## As1 Bi1 Ca1 Mg2 (P3m1, trigonal)
HSE06 results
computed largest eigenvalue gap in the neighborhood of the Fermi level: 1.150 eV
computed HOMO-LUMO gap: 1.150 eV